{"compound": "interstitial-type O defect near the interface of an orthorhombic Hf0.5Zr0.5O2(100) layer on non-crystalline SiO2", "system": "1.2 Å into the amorphous SiO2 from interface 1, bonded to 1 O + 1 Si at charge +2, bonded to 1 Hf + 1 Si at charge -2", "method": "HSE06", "remark": "one site in one model; not converged with the cell's size; this method missed its lab check", "Et − EV (0/-2, o-Hf0.5Zr0.5O2) [eV]": 2.35, "thermodynamic (0/-2) charge-state transition level below the CB minimum of orthorhombic-phase Hf0.5Zr0.5O2 [eV]": 3.22, "trap energy ET − EV for the 0/-2 transition, with respect to the a-SiO2 valence band [eV]": 2.89, "trap depth below the conduction band of amorphous SiO2, 0/-2 transition [eV]": 4.59}
{"compound": "O vacancy in the interfacial region of orthorhombic Hf0.5Zr0.5O2(100) on amorphous Al2O3", "system": "5.1 Å into the amorphous Al2O3 from interface 2, at a site bonded to 3 Al", "method": "TASK", "remark": "one site in one model; a metastable level in HSE06; the same calculation in HSE06 missed its lab check", "Et − EV (+1/0, o-Hf0.5Zr0.5O2) [eV]": 2.73}